Simulation summary

4H-SiC (space group P63mc), interstitial Si, 4H polytype, charge +3, spin 1/2, about C3v symmetry, nucleus: C with 5 Si at 1.83 to 2.06 Å, 1.83 Å from the atom with the most spin, mean of 3 alike; HSE06 (remark: this charge is never the stable one); ¹³C Fermi contact term a 16.1 MHz; dipolar ¹³C hyperfine coupling constant T (A∥ = a_iso + 2T) 4.10 MHz; spin density integrated over the atom's Voronoi cell 0.042 electrons; spin-up minus spin-down s occupation in the atom's PAW sphere 0.003 electrons; p-orbital spin population in the atom's PAW sphere 0.018 electrons